[DFT-HSE06] Sr2NbO4 (I4/mmm), under uniaxial strain of +2% in the [110] direction, other dimensions fixed: lowest optical phonon at the zone centre (negative if imaginary) = 75.34 cm⁻¹
[DFT-PBEsol] TiAu5 (Cmmm), under 15 GPa pressure: lowest optical phonon at the zone centre (negative if imaginary) = 75.21 cm⁻¹
[r²SCAN+rVV10] ordered TiS1.5Te0.5 (P3m1): lowest optical phonon at the zone centre (negative if imaginary) = 22.12 cm⁻¹
[DFT-PBEsol] Sc2InN (R-3m): lowest optical phonon at the zone centre (negative if imaginary) = 96.90 cm⁻¹, resistivity from phonons at 300 K (in the basal plane) = 13.45 μΩ cm, resistivity from phonons at 300 K (along c) = 44.89 μΩ cm, electron-phonon coupling constant λ = 0.287, electrons' mean free path at 300 K = 7.650 nm